- wurtzite gallium nitride, Mn-Zn pair (MnGa–ZnGa), charge +1, spin 1, about Cs symmetry, nucleus: Ga with 4 N at 1.92 to 2.02 Å, 3.19 Å from the atom with the most spin, mean of 2 alike: PBEsol on HSE06 geometries quadrupole coupling eQVzz/h of ⁶⁹Ga 25.7 MHz, net spin on the atom (in its Voronoi cell) 0.012 electrons
- gaseous Ga(O2CH)2, name: bis(formato)gallium: G0W0@ωB97X-D3(BJ)//ωB97X-D3(BJ) (remark: not checked against measurements) binding energy of occupied level 13 (counted from the highest, with levels of like energy grouped) 17.5 eV, binding energy of occupied level 14 (counted from the highest, with levels of like energy grouped) 20.7 eV, binding energy of occupied level 15 (counted from the highest, with levels of like energy grouped) 21.2 eV, binding energy of occupied level 16 (counted from the highest, with levels of like energy grouped) 27.1 eV, binding energy of occupied level 17 (counted from the highest, with levels of like energy grouped) 31.1 eV, binding energy of occupied level 18 (counted from the highest, with levels of like energy grouped) 34.2 eV
- (101)-oriented α-cristobalite SiO2 with 4.9 single surface silanol groups per square nanometer, etch step (*NH)SiF(CH3)2 + H2O(g) → *NH2 + SiF(CH3)2(OH)(g) (H2O breaking the last Si-N back bond), cell area 1.63 nm²: r2SCAN+rVV10 change in the cell's outward dipole (after the step, with any gaseous product gone, from the surface before the step) -0.26 e Å
- clean (-111) surface of monoclinic HfO2, one impact of a neutral 25 eV F atom, normal incidence, aimed 0.1 Å from the highest Hf atom, on a line passing 1.69 Å from O at the top and 0.10 Å from Hf 0.9 Å below the top, slab at 0 K, depth measured below the host's highest atom, negative above it: r2SCAN molecular dynamics (remark: the pseudopotentials make the closest collision's repulsion too high; the total energy wasn't well conserved; one trajectory, not a mean) gain in potential energy (at 28.7 fs) 0.31 eV, gain in potential energy (at 33.6 fs) 2.15 eV, gain in potential energy (at 38.7 fs) 3.03 eV, gain in potential energy (at 80.8 fs) 6.83 eV, gain in potential energy (at 499.6 fs) 3.18 eV
- Ga dangling bond with two As and one O back-bond near the Al2O3/cation-terminated In0.5Ga0.5As(001) interface, 0.5 Å into the In0.5Ga0.5As from interface 1, the upper cation-terminated (001) face of In0.5Ga0.5As against Al2O3, total charge 0, reaction: Ga-H → H in one of that atom's back bonds: HISS (remark: one path at one site in one model; the bonds that change differ from those named; not checked against measurements) forward barrier 1.52 eV, reverse barrier 0.14 eV, reaction energy (final less initial state) 1.38 eV
- sapphire (alumina), Al-site Ir (IrAl), charge +1, spin 1/2, about C3 symmetry, nucleus: Al with 6 O at 1.83 to 2.01 Å, 2.85 Å from the atom with the most spin, mean of 3 alike: PBEsol on HSE06 geometries quadrupole coupling eQVzz/h of ²⁷Al -2.57 MHz, net spin on the atom (in its Voronoi cell) 0.002 electrons
- (2×2)-O_fcc/Ir(111) at θ_O = 0.25, C atom (in CO; bonded to O, and to Ir of the surface) of reacted Cr(CO)6 (split into C4CrO4 (on Ir), CO2 (with O from the slab, with no bond to the surface) and CO (on Ir)), surface coverage 0.98 nm⁻²: RPBE ΔSCF on r2SCAN+rVV10 geometries (remark: not checked against measurements; other products may be lower) core-level C 1s binding-energy shift (relative to C bonded to O and Cr in gaseous Cr(CO)6, after adding the adsorbate-free surface's work function) -1.81 eV
- Ir_i in amorphous Y2Si2O7, q = +1, mean over supercells: HSE06 on r2SCAN geometries (remark: not checked against measurements; a learned potential made the glass; a lower path may be missing) barrier to migrate 10 Å from its lowest site 3.04 eV
- TS1 of aqueous Si-Si oxidation by H2O2 in the Si cluster model Si(OH)3-SiH2F, 3 further explicit waters, etchant at 1 mol/L, multistep oxidation; at this point: Si-O forms and H transfer: B3LYP-D4/C-PCM Si-Si distance (bond to the leaving group) 2.347 Å, magnitude of the imaginary frequency 492 cm-1
- otherwise clean Ge(001)-2×1, reaction F* + H* → HF(g) (recombinative desorption) at neighbouring atoms of two dimers in one row (Ge-F and Ge-H), 2.56 nm² cell: rev-vdW-DF2//r2SCAN+rVV10 (remark: not checked against measurements) reaction energy (to the separated products) 1.05 eV, reaction energy (to the adsorbed products, before desorption) 0.96 eV, desorption energy of the gaseous product 0.09 eV
- inward diffusive transport of O at the mixed Al–Ru termination of RuAl(110), 4 O adatoms per cell (5.3 per nm²), the least tightly bound one going from its lowest-energy adsorbed state to its lowest-energy absorbed state up to 2.15 Å deep, the rest staying on the surface: r2SCAN+rVV10 + harmonic transition-state theory on rescaled rev-vdW-DF2 geometries and vibrations (remark: not checked against measurements; the slab may have a lower magnetic state) log10 of the rate constant in s⁻¹ (200 °C) -6.0, log10 of the rate constant in s⁻¹ (300 °C) -2.7, log10 of the rate constant in s⁻¹ (400 °C) -0.4
- monoclinic zirconia in P2_1/c, Al-H pair (Al_Zr–H_i), charge +1, spin 1/2, about C1 symmetry, nucleus: O with 1 Al at 1.98 Å and 3 Zr at 2.22 to 2.70 Å, 2.47 Å from the atom with the most spin: PBEsol on HSE06 geometries (remark: a lower, rearranged state exists) isotropic ¹⁷O hyperfine coupling a -14.3 MHz, axial ¹⁷O hyperfine coupling b (A∥ = a + 2b) -23.7 MHz, net spin on the atom (in its Voronoi cell) 0.156 electrons
- Ti(N(CH3)2)2Cl2 adsorbed on Al-terminated Al3Ti(110) precovered with 7.1 CH3 per nm², supercell area of 1.4 nm²: rev-vdW-DF2 (remark: this method missed its lab check on clean surfaces; an adsorbed state may be short-lived; the layer has a lower arrangement that the search missed; the layer is metastable) adsorption energy (negative if bound) -0.46 eV
- near-interface V_Si under pseudomorphic Ge on the (001) face of Si, 2.1 Å from interface 1 into the Si, bonded to 4 Si atoms: HSE06 hybrid DFT (remark: one site in one model; one charge is only metastable; the defect moves or rebonds away from this site; a nearby site is lower; this method missed its lab check) mass-weighted displacement ΔQ between the charge states (-1/-2) 9.1 amu^½ Å
- TiN(001)/amorphous Ta2O5/TiN(001), mean line of the regular N atoms inside the electrode in a stack: PBEsol on r2SCAN geometries (remark: one small model of the interface) standard deviation over atoms of the initial-state N 1s shift 0.05 eV
- reaction Zr(CH3O)(MeCp)* → Zr(MeCp)* + CH3O* on Al-terminated D023-ZrAl3(110): RPBE//rev-vdW-DF2 (remark: this method puts whole depositions too far uphill) reaction energy (each species adsorbed separately) -0.27 eV
- cubic silicon carbide in F-43m, Nb on Si's site at the Si core of the 90° Shockley partial, Burgers vector 1/6⟨112⟩, line along ⟨110⟩, glide plane (111), core structure: glide set, with the double-period reconstruction, one defect per 12.3 Å of line: r2SCAN meta-GGA distance from Nb to its nearest atom (in the bulk, charge +1) 2.02 Å, Löwdin charge of Nb (in the bulk, charge +1) 1.21 e
- HZO in Pc, C-C pair (CO–CO), polar orthorhombic phase, Hf and Zr in alternate (001) planes, charge -1, spin 1/2, on the O site with 2 Hf and 2 Zr at a mean 2.19 Å and the O site with 2 Hf and 2 Zr at a mean 2.19 Å, about C1 symmetry, nucleus: O with 2 Hf at 2.06 to 2.13 Å and 1 Zr at 2.16 Å, 4.56 Å from the atom with the most spin: DD-PBE0 on HSE06 geometries (remark: this charge is never the stable one) isotropic ¹⁷O hyperfine coupling a -6.46 MHz, axial ¹⁷O hyperfine coupling b (A∥ = a + 2b) -1.22 MHz, quadrupole coupling eQVzz/h of ¹⁷O 1.76 MHz, net spin on the atom (in its Voronoi cell) 0.008 electrons
- MgZnO2 (Pmc21) with F on 1.56% of the O sites (6.6×10²⁰ cm⁻³), ordered alloy, periodic array of neutral dopants, site beside 2 Mg and 2 Zn, at the undoped r2SCAN lattice, site symmetry m, no spin-orbit coupling: LAK on r2SCAN geometries (remark: not checked against measurements; another form is close in energy, and other methods may prefer it) Fermi level above the conduction band edge 0.724 eV
- GaAs in F-43m, Ti on Ga's site at the Ga core of the Lomer edge dislocation, Burgers vector 1/2⟨110⟩, line along ⟨110⟩, glide plane (001), core structure: 5/7 ring, one defect per 16.0 Å of line: HSE06 on r2SCAN geometries (remark: the same calculation in r2SCAN missed its lab check in Si; may be much too strong, as the cell's other dislocations add to the shear; the crystal between the cell's cores is strongly sheared) binding energy to the dislocation (positive if they attract, charge 0) 0.53 eV, binding energy to the dislocation (positive if they attract, charge +1) 0.72 eV
- reaction of MoOCl4(g) with 7 SiHCl3(g) to give MoSi2(s), 4 SiCl4(g), SiCl3OH(g) and 6 HCl(g): rev-vdW-DF2 (remark: this method missed its lab check, putting depositions too far uphill) electronic reaction energy 0.01 eV, reaction free energy with each gas at 1 bar (200 °C) -1.44 eV, reaction free energy with each gas at 1 bar (300 °C) -1.74 eV, reaction free energy with each gas at 1 bar (400 °C) -2.04 eV
- amorphous InGaZnO_x (In/Ga/Zn molar ratio 3/2/1), O atom (bonded to 2 In and 2 Ga at 2.10 to 2.32 Å), quenched structure 5, no defects: HSE06 on r2SCAN geometries (remark: such values missed their lab check; a learned potential made the glass) quadrupole coupling C_Q of ¹⁷O 2.54 MHz
- the reaction Mo(PhEt)2* + O* → Mo(PhEt)* + cyclo[C(CH2CH3)CHCH(O)CHCHCH]* on Mo(111), PhEt: ethylbenzene: harmonic transition-state theory on r2SCAN+rVV10//rev-vdW-DF2 (remark: the same calculation in rev-vdW-DF2 missed its lab check on barriers; the barrier may be far too high, as the path may not begin at the reactant's lowest pose; only an estimate, as no saddle converged) log10 of the backward rate constant in s⁻¹ (300 °C, per site at unit coverages) -11.0
- cubic zirconium nitride in Fm-3m, free-standing 0.62 nm diameter [111] nanowire, 20-atom Zr10N10 repeat unit: RPBE on rescaled r2SCAN geometries largest atomic magnetic moment 0.34 μB, lowest atomic magnetic moment (negative if opposed to the largest) -0.01 μB, net sum of the atomic magnetic moments (per 20-atom cell) 2.19 μB